| Crystal | Symmetry | Case | Method | Remark | Result |
|---|---|---|---|---|---|
| PdAuAg | C2 | - | r²SCAN+SOC | - | calculated band gap 0.0 eV |
| MgTe2 | Pnnm | - | DFT-HSE06 | - | lattice constant a 5.783 Å; lattice constant b 7.072 Å; lattice constant c 4.438 Å; density 5.114 g/cm³; mean distance to the nearest neighbour 2.808 Å; shortest distance between two atoms 2.746 Å |
| W5GeSi9 | I4mm | Ti_W defect (site 3 of 5), 10% Ti substitution | v2-sregTM | - | density of states within about 0.4 eV of the Fermi level 0.199 states/eV per atom |
| Ba2ScP2 | C2/c | C_P defect, 1 out of 12 | DFT-PBEsol | - | density of states within about 0.4 eV of the Fermi level 0.549 states/eV per atom |
| Ga5AlN5P | Cm | C_N defect (site 4 of 5), 10% C substitution | DFT-HSE06 | - | calculated widest gap near the Fermi level 0.734 eV; calculated gap between filled and empty levels 0.000 eV |
| LaBiO3 | Pnma | - | DFT-HSE06 | - | calculated band gap 3.8 eV |
| Cd5ZnS5Te | P3m1 | Zn_i (q = 0) defect, 36-atom supercell, referenced to the pure elements | DFT-PBEsol | - | formation energy 1.5 eV |
| Co3Si | P63/mmc | Co-site vanadium, 1 out of 18 | DFT-PBEsol | - | density of states within about 0.4 eV of the Fermi level 1.221 states/eV per atom |
| TiRuAgAl | I-4m2 | (100) surface, 7.5 Å film | DFT-PBEsol | - | work function 4.2 eV |
| TaGe2 | P3212 | - | DFT-r2SCAN | - | density of states within about 0.4 eV of the Fermi level 0.301 states/eV per atom |
| Sc5Co2Ag | Fmmm | V_Ag (q = 0) defect, 32-atom supercell, referenced to the pure elements | DFT-PBEsol | - | formation energy 1.4 eV |
| Cs2UBr6 | Fm-3m | - | DFT-PBEsol | - | magnetic moment 0.2 μB/atom |
| Zr3PdCu2Al3 | P31m | Cu_Al (q = 0) defect, 27-atom supercell, referenced to the pure elements | DFT-HSE06 | doubtful: it includes the strain energy of another functional's geometry | formation energy 1.5 eV |
| Hf3Cr3As2P | P-6 | - | r²SCAN+rVV10 | - | volume 15 Å³/atom |
| Mg2ZnO3 | I4/mmm | - | PBEsol0 | - | calculated widest gap near the Fermi level 4.945 eV; calculated gap between filled and empty levels 4.945 eV |
| (1 1 0) Sc4CoNi3 surface | P4/mmm | t_film = 4.4 Å | DFT-PBEsol | - | surface energy 1.4 J/m2 |